Calculated properties

r²SCAN gives AgMg2Sc (space group F-43m) a shear modulus of elasticity of 32.9 GPa, a Young's modulus (Y) of 83.7 GPa, a Poisson ratio of 0.27, a mass density of 4.17 g cm⁻³, a hydrostatic bulk modulus of 60.8 GPa and an elastic anisotropy index Aᵁ of 2.6.